First-principles data

Crystal, Symmetry, Functional, Compression modulus [GPa]
hexagonal La5CrPb3, No. 189, r²SCAN, 48
tetragonal AmOBr (americium(III) oxybromide), No. 129, r²SCAN, 30
monoclinic Ca2MgSn3Te6, No. 12, r²SCAN+rVV10, 44
hexagonal Y8Cu, No. 189, r²SCAN, 44
cubic Sr3Ir4Al4, No. 217, r²SCAN, 104
monoclinic ordered Sc2BiSb0.5As0.5, No. 10, r²SCAN+rVV10, 74
orthorhombic La2Pt8As, No. 38, r²SCAN, 170
orthorhombic SrCaPdAu, No. 38, r²SCAN, 48
cubic PrAs (praseodymium monoarsenide), No. 225, r²SCAN+rVV10, 76
BaFe2AsP, I4mm, r²SCAN, 62
triclinic P4S10 (phosphorus(V) sulfide), No. 2, r²SCAN+rVV10, 10
orthorhombic TlNbB2O6, No. 33, r²SCAN, 38
YScSe3, Cmcm, r²SCAN, 75
tetragonal Ba2In2Bi5, No. 123, r²SCAN+rVV10, 42
tetragonal TaNb2Mo3, No. 123, r²SCAN, 231
HfZr2Ni9, P4/mmm, r²SCAN, 190
Rb2Mo3O9(SeO3), P63, r²SCAN, 45
trigonal YSc3C2Se2, No. 156, r²SCAN, 117
triclinic C24H16Cd2N18, No. 2, r²SCAN+rVV10, 13
tetragonal Sr11(CN2)2N6, No. 136, r²SCAN, 60
triclinic C12H10Br2N2Zn, No. 2, r²SCAN+rVV10, 12
Ra2Mg(BO3)2, R-3m, r²SCAN, 89
tetragonal Sc3Ir2Pt, No. 123, r²SCAN, 170
PuAl4, Imma, r²SCAN, 78